{"compound": "TaW2C3", "space_group": "P-6m2", "system": "(11-20) surface, 7.3 Å film", "method": "DFT (PBEsol)", "surface energy [J/m2]": 3.74}
{"compound": "W2Ag", "space_group": "P-3m1", "system": "(11-20) surface, 11.6 Å film", "method": "DFT-LDA", "remark": "doubtful: it includes the strain energy of another functional's geometry", "surface energy [J/m2]": 2.80}
{"compound": "CsKSiF6", "space_group": "F-43m", "system": "(110) surface, 12.1 Å film", "method": "DFT (PBEsol)", "surface energy [J/m2]": 0.12}
{"compound": "Co2Cu2Al", "space_group": "I4/mmm", "system": "(001) surface, 21.9 Å film", "method": "PET-OMat-S (machine-learned potential)", "surface energy [J/m2]": 1.61}
{"compound": "HfTiO4", "space_group": "C2/m", "system": "(100) surface, 5.0 Å film", "method": "DFT (PBEsol)", "surface energy [J/m2]": 1.11}
{"compound": "NbC", "space_group": "P63/mmc", "system": "(10-10) surface, 16.2 Å film", "lab value": "NbC (Fm-3m): mean surface energy 2.35 J/m²", "method": "DFT (r2SCAN)", "surface energy [J/m2]": 2.64}
{"compound": "titanium diantimonide", "space_group": "I4/mcm", "system": "(101) surface, 4.4 Å film", "method": "DFT (PBE)", "surface energy [J/m2]": 0.87}
{"compound": "NbWO4", "space_group": "P-421m", "system": "(100) surface, 4.9 Å film", "method": "DFT (r2SCAN)", "remark": "doubtful: it includes the strain energy of another functional's geometry", "surface energy [J/m2]": 1.61}
{"compound": "Ga3SbS4", "space_group": "I4/mmm", "system": "(100) surface, 8.2 Å film", "method": "SevenNet-0 (machine-learned potential)", "surface energy [J/m2]": -0.09}
{"compound": "Co2CdSi", "space_group": "P4/mmm", "system": "(110) surface, 3.9 Å film", "method": "SevenNet-0 (machine-learned potential)", "surface energy [J/m2]": 1.51}
{"compound": "ZrMoN2", "space_group": "P-6m2", "system": "(11-20) surface, 8.9 Å film", "method": "DFT-LDA", "remark": "doubtful: it includes the strain energy of another functional's geometry", "surface energy [J/m2]": 2.06}
{"compound": "Al2PAs", "space_group": "R3m", "system": "(11-20) surface, 3.9 Å film", "method": "PET-OMat-S (machine-learned potential)", "surface energy [J/m2]": 0.62}
{"compound": "HfZrCN", "space_group": "R3m", "system": "(11-20) surface, 8.2 Å film", "method": "SevenNet-l3i5 (machine-learned potential)", "surface energy [J/m2]": 2.71}
{"compound": "L12 MnNi3", "space_group": "Pm-3m", "system": "(111) surface, 8.2 Å film", "method": "DFT (PBE)", "surface energy [J/m2]": 2.00}
{"compound": "scandium orthotantalate", "space_group": "C2/c", "system": "(010) surface, 16.2 Å film", "method": "SevenNet-0 (machine-learned potential)", "surface energy [J/m2]": 0.87}
{"compound": "InGaNAs", "space_group": "R3m", "system": "(11-20) surface, 5.6 Å film", "method": "PET-MAD-S 1.6 (machine-learned potential)", "surface energy [J/m2]": 0.21}